Computed values

With r²SCAN, we obtain for cubic Ce<sub>2</sub>Ni<sub>21</sub>B<sub>6</sub> in Fm-3m, #225 a formation energy of -0.3 eV per atom. With r²SCAN, we obtain for SrCo2Ga2 in I4/mmm a formation energy of -0.2 eV per atom. With r²SCAN, we obtain for tetragonal SrNi<sub>2</sub>As<sub>2</sub> in P4/nmm, #129 a formation energy of -0.7 eV per atom. With r²SCAN, we obtain for tetragonal Ba<sub>4</sub>MgIn<sub>3</sub> in P4/mmm, #123 a formation energy of -0.4 eV per atom. With r2SCAN+U, we obtain for double perovskite Nd<sub>2</sub>CoMnO<sub>6</sub> a formation energy of -2.8 eV per atom. With r²SCAN, we obtain for tetragonal HfMnGe in P4/nmm, #129 a formation energy of -0.6 eV per atom. With r2SCAN+rVV10, we obtain for C10H12CuN6S2 in P21/c a formation energy of 0.0 eV per atom. Calculations on monoclinic CsCeVS<sub>4</sub> in P2<sub>1</sub>/m, #11 with r2SCAN+rVV10 yield a formation energy of -1.7 eV per atom.